Computed values

Calculations on Hf3ZrCu4 (P4/mmm) with MACE-MPA-0 (machine-learned potential) yield a Hill shear modulus of 41.60 GPa, a Hill Young's modulus EH of 111.4 GPa, a C11 of 145.2 GPa, a C12 of 102.0 GPa, a C13 of 100.4 GPa and a C33 of 144.5 GPa.

With rVV10, we obtain for Sr2SI2 (R-3m) a Hill shear modulus of 12.07 GPa, a Hill Young's modulus EH of 30.73 GPa, a C11 of 46.53 GPa, a C12 of 13.54 GPa and a C13 of 13.36 GPa.

Calculations on Hg3MgS2Se2 (Cmm2) with PET-MAD-S 1.6 (machine-learned potential) yield a Hill shear modulus of 13.65 GPa, a Hill Young's modulus EH of 37.54 GPa, a Poisson's ratio from the Hill-averaged bulk and shear moduli of 0.375, a longitudinal sound velocity vl (polycrystalline) of 3.238 km s⁻¹, a polycrystalline shear wave velocity of 1.448 km s⁻¹ and a Debye temperature from elastic wave velocities of 162.0 K.

Calculations on Ta4Mo2C3 (P3m1) (on the lattice of Ta4Cr2C3) with r²SCAN yield a Hill shear modulus of 184.6 GPa, a Hill Young's modulus EH of 473.9 GPa, a C11 of 623.6 GPa, a C12 of 207.9 GPa, a C13 of 238.7 GPa and a C33 of 669.0 GPa.

With SevenNet-0 (machine-learned potential), we obtain for HfWO5 (C2/m) (Cm order with 86% unlike pairs) a Hill shear modulus of 65.28 GPa, a Hill Young's modulus EH of 175.5 GPa, a highest phonon frequency at q = 0 for the cell used in the calculation of 931.5 cm-1, a relative energy E_rel (reference: Pm ordering) of -85.66 meV atom⁻¹, a Poisson's ratio from the Hill-averaged bulk and shear moduli of 0.344 and a longitudinal sound velocity vl (polycrystalline) of 6.161 km s⁻¹.

With PET-OMat-S (machine-learned potential), we obtain for Ca3P2O8 (Cmce) a Hill shear modulus of 40.39 GPa, a Hill Young's modulus EH of 105.0 GPa, a Poisson's ratio from the Hill-averaged bulk and shear moduli of 0.300, a longitudinal sound velocity vl (polycrystalline) of 6.834 km s⁻¹, a polycrystalline shear wave velocity of 3.650 km s⁻¹ and a Debye temperature from elastic wave velocities of 515.4 K. Measurements on Ca3P2O8 (β, R3c) find a Young's modulus of 130 GPa (ceramic, fully dense, ultrasonic).

Calculations on Mn5Ru (P-62m) with PET-OMat-S (machine-learned potential) yield a Hill shear modulus of 102.6 GPa, a Hill Young's modulus EH of 267.5 GPa, a C11 of 370.5 GPa, a C12 of 176.5 GPa, a C13 of 143.1 GPa and a C33 of 378.5 GPa.

Calculations on Nb3CrAl2C2 (P3m1) with PET-OMat-S (machine-learned potential) yield a Hill shear modulus of 104.3 GPa, a Hill Young's modulus EH of 257.0 GPa, a C11 of 289.1 GPa, a C12 of 82.51 GPa, a C13 of 109.7 GPa and a C33 of 254.6 GPa.

Calculations on Y2Cu2Al (Cmmm) with SevenNet-0 (machine-learned potential) yield a Hill shear modulus of 21.48 GPa, a Hill Young's modulus EH of 58.57 GPa, a Poisson's ratio from the Hill-averaged bulk and shear moduli of 0.363, a longitudinal sound velocity vl (polycrystalline) of 4.295 km s⁻¹, a polycrystalline shear wave velocity of 1.991 km s⁻¹ and a Debye temperature from elastic wave velocities of 244.6 K.

Calculations on Ta2Si2CGe3 (Cmm2) with PET-MAD-S 1.6 (machine-learned potential) yield a Hill shear modulus of 56.48 GPa, a Hill Young's modulus EH of 147.7 GPa, a Poisson's ratio from the Hill-averaged bulk and shear moduli of 0.307, a longitudinal sound velocity vl (polycrystalline) of 5.125 km s⁻¹, a polycrystalline shear wave velocity of 2.703 km s⁻¹ and a Debye temperature from elastic wave velocities of 347.2 K.

With r²SCAN, we obtain for In4AlAs2Sb3 (Imm2) a Hill shear modulus of 26.48 GPa, a Hill Young's modulus EH of 67.77 GPa, a Poisson's ratio from the Hill-averaged bulk and shear moduli of 0.280, an empirically predicted hardness HV of 3.998 GPa and a longitudinal sound velocity vl (polycrystalline) of 4.029 km s⁻¹.

Calculations on Mg4Ge4Te3SSe4 (P1) with PET-OMat-S (machine-learned potential) yield a Hill shear modulus of 21.20 GPa, a Hill Young's modulus EH of 54.14 GPa, a Poisson's ratio from the Hill-averaged bulk and shear moduli of 0.277, a longitudinal sound velocity vl (polycrystalline) of 3.771 km s⁻¹, a polycrystalline shear wave velocity of 2.094 km s⁻¹ and a Debye temperature from elastic wave velocities of 240.7 K.